Simulation summary

With r2SCAN+U+rVV10, we obtain for Bi2MnBr8 (C2/m, No. 12) a band centre from the valence band top (filled shells, Br 4p) of -2.04 eV. With r2SCAN+rVV10, we obtain for K2BaPaTe4 (P2/m, No. 10) a band centre from the valence band top (filled shells, Pa 5f) of -0.66 eV, an electrons per atom (filled shells, Te 5s) of 1.7, a band centre from the valence band top (filled shells, Te 5s) of -10.41 eV, an electrons per atom (filled shells, Te 5p) of 4.9 and a band centre from the valence band top (filled shells, Te 5p) of -2.01 eV.